| crystal | space group | system | measured | theory | remark | result |
|---|---|---|---|---|---|---|
| tetragonal K2NiO2(110) surface | No. 139 | 5.5 Å film | - | DFT (PBEsol) | - | ionization energy 3.97 eV |
| WCr4Ga | F-43m | Cu substituting for Cr, 1 in 16 | - | revTPSS | doubtful: it includes the strain energy of another functional's geometry | substitution energy 1.21 eV |
| HfTi5N5 | C2/m | - | - | r2SCAN meta-GGA | - | formation energy -1.81 eV per atom |
| monoclinic SnZrBr6 | No. 12 | ultrathin sheet, 2 layers | - | HSE06+D3 | - | calculated smallest direct gap 2.687 eV |
| monoclinic Ag4ZnCdAl2Te8 | No. 5 | - | - | MACE-MPA-0 (machine-learned potential) | - | transverse speed of sound in a polycrystal 1.515 km/s; elastic Debye temperature 158.8 K |
| monoclinic LaAg6Al6 | No. 12 | neutral missing Al atom (VAl) (site 2 of 2), 26-atom cell, from the pure elements | - | r2SCAN meta-GGA | - | formation energy 0.76 eV |
| orthorhombic titanium aluminide | No. 51 | - | TiAl (P4/mmm): density 3.9 g/cm³ | r2SCAN meta-GGA | - | lattice constant a 5.833 Å; lattice constant b 3.895 Å; lattice constant c 5.720 Å; density 3.826 g/cm³; mean distance to the nearest neighbour 2.806 Å; shortest distance between two atoms 2.797 Å |
| FePt3Cu2 | Cmmm | (010) surface, 17.5 Å film | - | PET-OMat-S (machine-learned potential) | - | surface energy 1.91 J/m² |
| hexagonal dinickel silicide(10-10) surface | No. 189 | 11.1 Å film | - | r2SCAN meta-GGA | - | density of states within about 0.2 eV of the Fermi level 0.521 states/eV per atom |
| CdZn5SeTe5 | P3m1 | neutral Cu interstitial, 36-atom cell, from the pure elements | - | SevenNet-0 (machine-learned potential) | - | formation energy 0.94 eV |
| rhombohedral Mg2TiIn3S8 | No. 166 | neutral missing S atom (VS) (next to 3 In and 1 Mg), 28-atom cell | - | PBEsol+DMFT | - | largest lasting moment of a d shell in the paramagnet 0.943 μB; largest instantaneous moment of a d shell 1.505 μB |
| hexagonal Sc3RhPd2Ga3 | No. 189 | - | - | DFT (PBEsol) | - | density of states within about 0.2 eV of the Fermi level 0.665 states/eV per atom |
| triclinic Cd3Tl2Sb3 | No. 2 | substitutional Al impurity at the Cd site (AlCd) (3-fold site), 1 in 12 | - | WC | doubtful: it includes the strain energy of another functional's geometry | substitution energy 0.22 eV |
| rhombohedral MgScSe2 | No. 160 | substitutional S impurity at the Se site (SSe) (site 1 of 2), 1 in 14 | - | DFT-LDA | doubtful: it includes the strain energy of another functional's geometry | substitution energy -0.60 eV |
| monoclinic Ta2W3S5Se5 | No. 8 | neutral missing S atom (VS) (site 2 of 5), 30-atom cell, from the pure elements | - | HSE06+D3(BJ) | doubtful: it includes the strain energy of another functional's geometry | formation energy 4.12 eV |
| tetragonal In4PAsSb2 | No. 115 | substitutional Si impurity at the In site (SiIn) (next to 2 P and 2 Sb), 1 in 16 | - | r2SCAN meta-GGA | - | lattice constant a 4.440 Å; lattice constant c 12.41 Å; mean distance from the doped site to its 4 nearest neighbours 2.472 Å; change in volume per atom -1.447 % |